DFT results

polar orthorhombic (Pca21) Hf0.5Zr0.5O2 with Al on 12.5% of the cation sites and Mo on 6.25% of the cation sites (zero external stress, random alloy modelled by one Hf13Zr13Al4Mo2O64 SQS) was studied in GGA-PBEsol (remark: not checked against measurements), where its average ion-clamped dielectric constant ε_∞ equals 5.37.
Within LDA, tetragonal (P42/nmc) HfO2 with La on 6.25% of the cation sites and P on 6.25% of the cation sites (stress-free, one quasi-random Hf28La2P2O64 cell) (remark: not checked against measurements; the tetragonal cell is distorted, and is tetragonal only on average; the cell is held, and may deform if free) is found to have an average ion-clamped dielectric constant ε_∞ of 5.01.
Within LDA, holmium-doped tetragonal Hf0.5Zr0.5O2 (space group P42/nmc) with Ho on 18.8% of its cation sites and compensating vacancies on 4.69% of its O sites (zero external stress, random alloy modelled by one Hf13Zr13Ho6O61 SQS) (remark: not checked against measurements; the tetragonal cell is distorted, and is tetragonal only on average; nearer to cubic than to tetragonal) is found to have an average ion-clamped dielectric constant ε_∞ of 5.17.
Within LDA, Si-Ce co-doped m-Hf0.5Zr0.5O2 (P21/c), 6.25 cat% Si and 6.25 cat% Ce (zero external stress, random alloy modelled by one Hf14Zr14Si2Ce2O64 SQS) (remark: not checked against measurements) is found to have an average ion-clamped dielectric constant ε_∞ of 5.16.
Within r²SCAN, Y,H-codoped t-ZrO2 (P42/nmc) with 3.12% Y on the cation sublattice and 1.56% H on the anion sublattice (zero external stress, random alloy modelled by one Zr31YO63H SQS) (remark: not checked against measurements) is found to have an average ion-clamped dielectric constant ε_∞ of 5.06.
Within GGA-PBEsol, tetragonal (P42/nmc) Hf0.5Zr0.5O2 with Ga on 6.25% of the cation sites and P on 6.25% of the cation sites (stress-free, one quasi-random Hf14Zr14Ga2P2O64 cell) (remark: not checked against measurements; the tetragonal cell is distorted, and is tetragonal only on average) is found to have an average ion-clamped dielectric constant ε_∞ of 5.12.
Within r2SCAN+rVV10, (Mg, Mo)-codoped t-HfO2 (P42/nmc) with dopants on 3.12% and 3.12% of cation sites, respectively (zero external stress, random alloy modelled by one Hf30MgMoO64 SQS) (remark: not checked against measurements; the cell is held, and may deform if free) is found to have an average ion-clamped dielectric constant ε_∞ of 4.79.
polar orthorhombic (Pca21) Hf0.5Zr0.5O2 with Ge on 3.12% of the cation sites and Ce on 3.12% of the cation sites (zero external stress, random alloy modelled by one Hf15Zr15GeCeO64 SQS) was studied in r²SCAN (remark: not checked against measurements), where its average ion-clamped dielectric constant ε_∞ equals 4.92.
polar orthorhombic (Pca21) ZrO2 with Ge on 3.12% of the cation sites and Ce on 3.12% of the cation sites (zero external stress, random alloy modelled by one Zr30GeCeO64 SQS) was studied in HSE06 (remark: not checked against measurements), where its average ion-clamped dielectric constant ε_∞ equals 4.69.
Within GGA-PBEsol, tetragonal (P42/nmc) Hf0.75Zr0.25O2 with Ca on 6.25% of the cation sites and compensating vacancies on 3.12% of the O sites (stress-free, one quasi-random Hf23Zr7Ca2O62 cell) (remark: not checked against measurements; the tetragonal cell is distorted, and is tetragonal only on average) is found to have an average ion-clamped dielectric constant ε_∞ of 5.11.
Within GGA-PBEsol, tetragonal (P42/nmc) Hf0.5Zr0.5O2 with Ti on 12.5% of the cation sites (clamped to the polar phase's (111) plane at +2% biaxial strain, in its own lowest orientation, one quasi-random Hf14Zr14Ti4O64 cell) (remark: not checked against measurements; the tetragonal cell is distorted, and is tetragonal only on average) is found to have an average ion-clamped dielectric constant ε_∞ of 5.46.
Within r2SCAN+rVV10, tetragonal (P42/nmc) Hf0.5Zr0.5O2 with Tm on 6.25% of the cation sites and compensating vacancies on 1.56% of the O sites (stress-free, one quasi-random Hf15Zr15Tm2O63 cell) (remark: not checked against measurements) is found to have an average ion-clamped dielectric constant ε_∞ of 4.88.
Within r2SCAN+rVV10, vacancy-compensated C-doped tetragonal ZrO2 (P42/nmc), with C on 3.12% of anion sites and vacancies on 3.12% of O sites (fully relaxed Zr32C2O60 supercell) (remark: not checked against measurements) is found to have an average ion-clamped dielectric constant ε_∞ of 5.39.